When TiRhCl6 in C2 is calculated with PBE+D3(BJ), the atomic volume is 22.0 Å3/atom.
We ran PBEsol on a (10-10)-oriented surface of h-ZrRuP (22.2 Å thick film) and found that its specific surface energy is 2.59 J m-2.
When Au2CuSn3 in P-6m2 is calculated with LAK, the N(E) within ~0.4 eV of E_F is 0.309 states/eV per atom.
When a neutral germanium antisite on the antimony site (site 1 of 2) in trigonal GeSb4Te7 (36-atom host supercell, chemical potentials taken from the elemental phases) is calculated with AM05 (remark: doubtful: it includes the strain energy of another functional's geometry), the defect formation energy is 0.37 eV.